At the PET-MAD-S 1.6+D3(BJ) (machine-learned potential) level, tetragonal zirconia (+2% strain applied along the [100] axis) shows a strain energy of 3.630 meV atom⁻¹ and a σ (uniaxial, tension positive) of 5.063 GPa.
According to r²SCAN, half-Heusler ScPdSb in F-43m (+1% biaxial strain in the (001) plane) has a strain energy of 2.045 meV atom⁻¹ and an avg. in-plane stress (+ = tension) of 1.560 GPa.
At the HSE level, In8SnPb in C2/m (-0.8% biaxial strain in the (010) plane) (remark: doubtful: the k-mesh, or the interpolation on it, may be too coarse) shows a strain energy of 0.626 meV atom⁻¹.
At the r²SCAN level, Zr4Mo4Al3Ga in Amm2 (+1.2% biaxial strain in the (001) plane) (remark: doubtful) shows a strain energy of 4.862 meV atom⁻¹.
At the GGA-PBEsol level, Ga2SeTe2 in Imm2 (+3% biaxial strain in the (001) plane, other dimensions held) shows a strain energy of 11.77 meV atom⁻¹ and an avg. in-plane stress (+ = tension) of 1.995 GPa.
At the GGA-PBEsol level, tetragonal PtSr₂H₄ in I4/mmm, No. 139 (ε_biax = +2% in the (001) plane, all other strains zero) shows a strain energy of 3.545 meV atom⁻¹ and an avg. in-plane stress (+ = tension) of 2.116 GPa.
At the MACE-MPA-0 (machine-learned potential) level, tetragonal ordered PbSe₀.₂₅Te₀.₇₅ in P4/mmm, No. 123 (under biaxial strain of +3% in the (110) plane) shows a strain energy of 17.26 meV atom⁻¹ and an avg. in-plane stress (+ = tension) of 2.508 GPa.
At the PET-OMAD-S+D3(BJ) (machine-learned potential) level, monoclinic BiSbSTe₂ in Cm, No. 8 (-1% strain applied along the [010] axis) shows a strain energy of 0.353 meV atom⁻¹ and a σ (uniaxial, tension positive) of -0.426 GPa.
According to PET-OMat-S (machine-learned potential), trigonal ordered ZnS₀.₅Te₀.₅ in P3m1, No. 156 (+3% strain along the [0001] axis, no transverse cell relaxation) has a strain energy of 6.866 meV atom⁻¹ and a σ (uniaxial, tension positive) of 2.987 GPa.
At the SevenNet-l3i5+D3(BJ) (machine-learned potential) level, rhombohedral cadmium cyanamide in R3̄m, No. 166 (under biaxial strain of -0.8% in the (112̄0) plane) shows a strain energy of 0.841 meV atom⁻¹ and an avg. in-plane stress (+ = tension) of -1.259 GPa.
At the GGA-PBEsol level, GaAl3P2Bi2 in R3m (+1.5% biaxial strain in the (0001) plane) shows a strain energy of 4.228 meV atom⁻¹ and an avg. in-plane stress (+ = tension) of 1.717 GPa.
According to LAK, CsBe4P3 in P4/mmm (+2% uniaxial strain along [100]) has a strain energy of 3.266 meV atom⁻¹ and a σ (uniaxial, tension positive) of 2.989 GPa.
According to GGA-PBEsol, B2PAs in P-4m2 (+4.5% shear strain between [100] and [001]) has a strain energy of 13.16 meV atom⁻¹ and a tangential stress of 7.453 GPa.
At the r2SCAN+rVV10 level, 2H-molybdenum ditelluride in P6₃/mmc, No. 194 (under biaxial strain of -2% in the (0001) plane) shows a strain energy of 10.65 meV atom⁻¹ and an avg. in-plane stress (+ = tension) of -3.300 GPa.
At the PET-OMat-S (machine-learned potential) level, tetragonal Zr₂Sc₈CdMg in I4/mmm, No. 139 (ε_biax = +1.6% in the (110) plane, all other strains zero) shows a strain energy of 4.851 meV atom⁻¹ and an avg. in-plane stress (+ = tension) of 1.969 GPa.
According to GGA-PBEsol, rhombohedral Al₂In₅As₄P₃ in R3m, No. 160 ([11̄00], [0001] shear strain component = +6.75%) has a strain energy of 10.35 meV atom⁻¹ and a tangential stress of 1.959 GPa.
According to HSE, rhombohedral Ga₂In₃P₃Sb₂ in R3m, No. 160 (+1% strain applied along the [11̄00] axis) has a strain energy of 0.343 meV atom⁻¹ and a σ (uniaxial, tension positive) of 0.710 GPa.
At the GGA-PBEsol level, rhombohedral Zn₄Mg₃O₇ in R3m, No. 160 (under biaxial strain of +2% in the (0001) plane) shows a strain energy of 7.266 meV atom⁻¹ and an avg. in-plane stress (+ = tension) of 4.846 GPa.
According to r2SCAN+rVV10, InAlO3 in R3m (+1.5% uniaxial strain along [11-20], other dimensions held) has a strain energy of 2.193 meV atom⁻¹ and a σ (uniaxial, tension positive) of 4.697 GPa.
At the GGA-PBEsol level, orthorhombic Ga₃InSb₃As in Pmm2, No. 25 (+1.5% strain along the [100] axis, no transverse cell relaxation) shows a strain energy of 1.803 meV atom⁻¹ and a σ (uniaxial, tension positive) of 1.296 GPa.
At the r²SCAN level, rhombohedral CdB₂PbO₆ in R3̄, No. 148 (under biaxial strain of -1.2% in the (101̄0) plane) shows a strain energy of 2.049 meV atom⁻¹ and an avg. in-plane stress (+ = tension) of -2.439 GPa.
At the PET-OMat-S+D3(BJ) (machine-learned potential) level, PbSb2O6-type calcium metaantimonate (under biaxial strain of -3% in the (0001) plane) shows a strain energy of 24.38 meV atom⁻¹ and an avg. in-plane stress (+ = tension) of -9.800 GPa.
According to GGA-PBEsol, Sc3In3GaN7 in R3m (+1% biaxial strain in the (0001) plane, other dimensions held) has a strain energy of 3.494 meV atom⁻¹ and an avg. in-plane stress (+ = tension) of 4.760 GPa.
At the r2SCAN+rVV10 level, PbSnSeTe in Amm2 (+2% biaxial strain in the (010) plane) shows a strain energy of 3.978 meV atom⁻¹ and an avg. in-plane stress (+ = tension) of 1.058 GPa.